Calculated properties

PBEsol+SOC run on UAs2 (P4/nmm), (100) surface, 7.8 Å film finished: net magnetic moment μ = 0.3 μB per atom
r2SCAN run on Rb2VF2Br4 (I4/mmm), (100) surface, 11.2 Å film finished: net magnetic moment μ = 0.1 μB per atom
r2SCAN+rVV10 run on MgMnBi2S4Cl2 (C2/m) (remark: not the ground state) finished: net magnetic moment μ = 0.5 μB per atom
HSE06 run on FeO6Sr2Ta, (010)-oriented film, ~11 Å thick, outermost O replaced by S (remark: doubtful: the result may owe much to the strain of another method's geometry) finished: net magnetic moment μ = 0.4 μB per atom
HSE06 run on NbO8Ti2V (Imm2) finished: net magnetic moment μ = 0.2 μB per atom
N12 run on CoGe2Ho (Cmcm), (001) surface plane, 4.1-Å-thick slab finished: net magnetic moment μ = 0.8 μB per atom
PBEsol run on PrRh2Si2 (I4/mmm), (100) surface, 6.1 Å film finished: net magnetic moment μ = 0.5 μB per atom
LDA+U run on MnO6Sr2Zr (Fm-3m) (remark: not the ground state) finished: net magnetic moment μ = 0.3 μB per atom
PBEsol run on Co6V7, (10-11)-oriented film, ~8 Å thick, outermost Co replaced by Rh (remark: doubtful: the cells may differ in a second way, such as a distortion that only some of them made, so their differences needn't come from the stated change) finished: net magnetic moment μ = 0.2 μB per atom
HSE06 run on AsMnNb (P-62m), (10-10) surface plane, 5.6-Å-thick slab (remark: not the ground state) finished: net magnetic moment μ = 0.9 μB per atom
r2SCAN run on Al2FeLiO6 (C2/m), (010) surface plane, 12.6-Å-thick slab (remark: not the ground state) finished: net magnetic moment μ = 0.3 μB per atom
vdW-DF run on Sc5TiIn6 (Immm), (001) surface, 13.3 Å film finished: net magnetic moment μ = 0.1 μB per atom